First-principles data

Crystal	System	Theory	Remark	¹⁷O NMR quadrupolar coupling parameter C_Q [MHz]
amorphous InGaZnO4 of low density (5.24 g/cm³)	O atom (bonded to 1 In and 2 Ga at 1.86 to 2.23 Å), defect-free, quenched sample 3	HSE06 on r2SCAN geometries	such values missed their lab check; a learned potential made the glass	5.96